First-principles data

compound & symmetry & method & result \\
\hline
LaZnGa$_4$ & Cmcm, No. 63 & r2SCAN meta-GGA & unscreened plasma energy of free electrons 5.24 eV; least unscreened plasma energy over polarisations 4.96 eV; lowest plasmon 13.36 eV; plasmonic quality −ε1/ε2 at 633 nm 0.56; sunlight absorbed by an opaque piece 27 %; daylight through a 10 nm film 16 % \\
YAgTe$_2$ & P-42$_1$m, No. 113 & r²SCAN + SOC & valence spin splitting 1 meV; valence spin splitting coefficient α 0.11 eV Å; conduction spin splitting 0.00 meV \\
NpPd2Ge2 & I4/mmm & r2SCAN meta-GGA & largest spin moment within a sphere 3.84 μB \\
Hf4ZrTi3 & Pmm2 & r2SCAN meta-GGA & states at the Fermi level 0.94 per eV per atom \\
C15H14FeO4 & Cc & r²SCAN+rVV10 & electrons per atom (filled shells, Fe 3d) 6.7; band centre from the valence band top (filled shells, Fe 3d) -0.59 eV; electrons per atom (filled shells, H 1s) 0.7; band centre from the valence band top (filled shells, H 1s) -6.41 eV; electrons per atom (filled shells, C 2p) 2.7; band centre from the valence band top (filled shells, C 2p) -5.51 eV \\
A-site-ordered perovskite PrCu3Mn4O12 & - & r²SCAN+U & field gradient's asymmetry (Mn) 0.00; quadrupole coupling size (Mn) 6.95 MHz; highest NQR line (Mn) 2.09 MHz; field gradient Vzz (O) -8.48 ×10²¹ V/m²; field gradient's asymmetry (O) 0.87; quadrupole coupling size (O) 5.25 MHz \\
GeSi$_3$O$_8$ & P3$_2$21, No. 154 & HSE06 hybrid DFT & calculated least direct gap 7.03 eV; calculated band gap with spin-orbit coupling 6.97 eV \\
MgCdInCl5 & C2/c & r²SCAN+rVV10 & electrons per atom (filled shells, Cd 4d) 10; band centre from the valence band top (filled shells, Cd 4d) -7.99 eV; electrons per atom (filled shells, In 5s) 2.0; band centre from the valence band top (filled shells, In 5s) -1.85 eV; electrons per atom (filled shells, In 5p) 0.8; electrons per atom (filled shells, Cl 3p) 5.7 \\
MoBr$_6$ & R-3, No. 148 & HSE06 hybrid DFT & calculated band gap 0.78 eV \\
Rb$_4$Te$_2$S$_5$ & Cm, No. 8 & r²SCAN+rVV10 shifted to the HSE06 gap & refractive index at 589 nm (at 33° from a) 1.95; refractive index at 589 nm (at 23° from c) 2.18; refractive index at 589 nm (along b) 2.28 \\
LiMg(NH$_3$)$_2$(BH$_4$)$_3$ & P6$_3$/m, No. 176 & r2SCAN meta-GGA & hole mass (in the ab plane) 4.5 m_e; hole mass (along c) 5.0 m_e \\
CaY$_3$Pt$_4$ & I4/mmm, No. 139 & r2SCAN meta-GGA & interband ε2 (0.5 eV) 16; interband ε2 (0.75 eV) 5.0; interband ε2 (1 eV) 3.1; interband ε2 (1.25 eV) 7.6; interband ε2 (1.5 eV) 14; interband ε2 (2 eV) 12 \\
Tl$_3$Tm$_2$ScTe$_6$ & C2/m, No. 12 & r²SCAN+rVV10 & formation energy -1.16 eV/atom \\
NiBSe$_3$ & C2/m, No. 12 & r²SCAN+rVV10 & electrons per atom (filled shells, Ni 3d) 8.6; band centre from the valence band top (filled shells, Ni 3d) -2.87 eV; electrons per atom (filled shells, B 2p) 2.4; electrons per atom (filled shells, Se 4p) 4.2; band centre from the valence band top (filled shells, Se 4p) -3.46 eV \\
Ag$_3$ZnF$_7$ & Cm, No. 8 & r2SCAN meta-GGA & net magnetic moment 0.00 μB/atom \\
C4H6AgN3 & Pna21, No. 33 & r²SCAN+rVV10 & hole mass (along c) 1.2 m_e; hole mass (along b) 2.4 m_e; hole mass (along a) 4.4 m_e \\
Y$_8$As$_3$PTe$_3$ & R-3m, No. 166 & r²SCAN+rVV10 & interband ε2 (3 eV) 7.9; interband ε2 (5 eV) 8.7 \\
La$_2$CoAl$_4$Ge$_2$ & I4/mmm, No. 139 & r2SCAN meta-GGA & volume 20.1 Å³/atom \\
Mg$_6$VO$_8$ & Fm-3m, No. 225 & GW (G₀W₀@r²SCAN) & calculated band gap 2.34 eV \\
Hf$_2$RhGa$_3$ & P6$_3$/mmc, No. 194 & r2SCAN meta-GGA & volume 16.8 Å³/atom \\
C$_{11}$H$_{16}$N$_2$O$_6$Zn & P1, No. 1 & r²SCAN+rVV10 & field gradient Vzz (Zn) -2.52 ×10²¹ V/m²; field gradient's asymmetry (Zn) 0.56; quadrupole coupling size (Zn) 7.45 MHz; highest NQR line (Zn) 2.12 MHz \\
Ca$_3$Ga$_3$SbSi$_2$O$_{14}$ & P321, No. 150 & r2SCAN meta-GGA & calculated least direct gap 4.54 eV; calculated band gap with spin-orbit coupling 4.42 eV \\
RhPtZnIn & Pmmm & r2SCAN meta-GGA & volume 15.4 Å³/atom \\
CaAg2MgCl6 & R3 & r2SCAN meta-GGA & hole mass (in the ab plane) 5.2 m_e; hole mass (along c) 3.6 m_e \\
K$_2$SnCl$_4$F$_2$ & C2/m, No. 12 & HSE06 hybrid DFT & calculated band gap 4.69 eV \\
Np$_2$O$_4$F & R-3m, No. 166 & r2SCAN meta-GGA & magnetisation 0.62 T; spin polarisation at Fermi level 100 % \\
LaZn$_4$Ga$_3$ & P4/mmm, No. 123 & r2SCAN meta-GGA & volume 18.5 Å³/atom \\
Tl$_5$MnBr$_8$ & C2, No. 5 & HSE06 hybrid DFT & sizes of the largest moments within atomic spheres (Mn) 4.50 μB \\
cubic Rb$_2$KFeF$_6$ & - & HSE06 hybrid DFT & calculated least direct gap 6.45 eV \\
AgTeSe2 & I4/mmm & r2SCAN meta-GGA & volume 23.5 Å³/atom \\
ScHfNi$_4$ & F-43m, No. 216 & r2SCAN meta-GGA & shear modulus 86.3 GPa; Young's modulus 222 GPa; Poisson ratio 0.29; density 9.46 g/cm³; hydrostatic bulk modulus 176 GPa; universal anisotropy index 0.19 \\
C11H12N4O & P-1 & HSE06 hybrid DFT & calculated least direct gap 4.16 eV; calculated band gap with spin-orbit coupling 4.10 eV \\